Simulation summary

r²SCAN gives Hf$_{3}$GeC$_{2}$ in P6$_{3}$/mmc a net spin moment of 0.00 μB per atom.

r2SCAN, with a core hole gives tetragonal barium tungstate (element: O) an average O 1s binding energy (core-hole method) of 527.93 eV and a site-to-site spread in O 1s binding energy (max − min) of 0.00 eV.